First-principles data

Formula	Case	Method	Remark	Result
NH₂ overlayer on NiAl(110) with both Al and Ni exposed	0.94 nm² cell	RPBE//rev-vdW-DF2	not checked against measurements	ΔEf per adsorbate at 1.1 nm^-2 vs. NH₃(g) and H₂(g), mean 0.02 eV; ΔEf per adsorbate at 4.3 nm^-2 vs. NH₃(g) and H₂(g), mean 0.10 eV; ΔEf per adsorbate at 6.4 nm^-2 vs. NH₃(g) and H₂(g), mean 0.14 eV; ΔEf per adsorbate at 8.5 nm^-2 vs. NH₃(g) and H₂(g), mean 0.15 eV
anatase TiO2 with 4 Al for Ti and 2 O vacancies in 16 formula units	lowest arrangement found, stress-free, space group P-1, the ideal anatase cell's axes a ≤ b, single domain at 0 K and fixed strain	DFT-LDA	the same calculation in r2SCAN+rVV10 missed its lab check; a lower form of the anatase cell exists	Tr(ε_static)/3 18.1; static relative permittivity along the a axis 17.2; static εr along b 20.3; total (ionic + electronic) dielectric constant in the c direction 16.8
the reaction PtCl2(CO)2* + SiI3* → PtCl(CO)2* + SiClI3* on Si-terminated PtSi(011) (axes b < a < c)	-	harmonic transition-state theory on r2SCAN+rVV10//rev-vdW-DF2	the same calculation in rev-vdW-DF2 missed its lab check on barriers; a pose with a barely broken bond is lower; the path may rise further; only an estimate, as no saddle converged	common logarithm of the rate constant of the forward reaction in s⁻¹ per site, at 200 °C and unit coverages 8.9; common logarithm of the rate constant of the forward reaction in s⁻¹ per site, at 300 °C and unit coverages 9.7; common logarithm of the rate constant of the forward reaction in s⁻¹ per site, at 400 °C and unit coverages 10.2
[Ru(C₆H₄O₂)(OH)(H₂O)₃] dissolved in water	octahedral, doublet, ligand bound by 2 phenolic O; ligand, in any protonation state: catecholate	B3LYP-D4/C-PCM with no outer waters	-	shortest bond length from Ru to the ligand's phenolic O 1.960 Å; longest bond length from Ru to the ligand's phenolic O 2.033 Å; Ru–O(hydroxide) bond distance 1.954 Å; shortest Ru–OH2 bond length 2.149 Å; maximum Ru–O distance to coordinated water 2.173 Å
copper cluster (n = 5) on a bare GaN(101̄0) substrate	unreacted with the surface	DFT (PBEsol)	the same calculation in r2SCAN+rVV10 missed its lab check	energy of the heaped or upright form less the flat-lying form 0.33 eV
gas-phase reaction PH2(OiPr) → PH2 + OiPr	-	a collision-limit estimate on PBE0-D3(BJ)	not checked against measurements	upper-limit estimate of log10(k∞ / s⁻¹) at T = 200 °C -16.4; upper-limit estimate of log10(k∞ / s⁻¹) at T = 300 °C -10.3; upper-limit estimate of log10(k∞ / s⁻¹) at T = 400 °C -6.0
methylated amorphous SiO2 (a model of SiOCH), with 2.8 Si-CH3 and 1.4 OH per nm²	tetrakis(dimethylamido)hafnium adsorbed on a full inhibitor layer of butylphosphonic acid (bound by BuPO3H2 + OH* → PC4H10O3* + H2O; 0.7 per nm²), 1.45 nm² cell	rev-vdW-DF2//r2SCAN+rVV10	not checked against measurements; one patch of a glass that a learned potential made; the slab may have a lower form	non-dissociative adsorption energy (negative if bound) -0.69 eV
single Rh adatom at an A-type step on Rh(111) with Cu in every other edge site	-	DFT (PBEsol)	the added element's arrangement is assumed	minimum Rh distance at the step's foot 2.50 Å; qB at the foot of the step -0.04 e; magnitude of the Hirshfeld spin moment at the step's foot 0.00 μB
N-substituted m-phase Hf₀.₅Zr₀.₅O₂ (P21/c) with an anion-site N fraction of 9.38% and a compensating O-vacancy fraction of 4.69%	stress-free, one quasi-random Hf16Zr16O55N6 cell	r2SCAN+rVV10	-	average QTAIM atomic charge of Hf 2.69 e; average QTAIM atomic charge of Zr 2.62 e; average QTAIM atomic charge of O -1.36 e; average QTAIM atomic charge of N -1.74 e
ScF⁺ formation from gas-phase ScF₂ (e⁻ + ScF₂ → ScF⁺ + F + 2e⁻)	-	B2GP-PLYP-D3(BJ)//ωB97X-D3(BJ)	not checked against measurements	thermochemical threshold at 0 K 13.07 eV
an adlayer of atomic Mo on Mo/Si-terminated tetragonal MoSi2(110)	1.25 nm² cell	optB88-vdW//rev-vdW-DF2	not checked against measurements	adlayer formation energy per adsorbate at 0.8/nm², with bulk Mo as the reference state 1.81 eV; adlayer formation energy per adsorbate at 16.8/nm², with bulk Mo as the reference state 0.65 eV
ZnF₂(110) with one added ZnF₂ unit	reaction Zn* + 2 F* + 2 SiCl4(g) → ZnCl2(g) + 2 SiFCl3(g) at the added Zn atom (originally bonded to 5 F), 1.65 nm² cell	ωB97M-V//r2SCAN+rVV10	r2SCAN+rVV10 missed its lab check on which materials etch	total reaction energy per atom removed 0.01 eV